ZrVAl2 in P4/mmm, no. 123 by WC (remark: doubtful) → average Fermi velocity 3.545 10⁵ m/s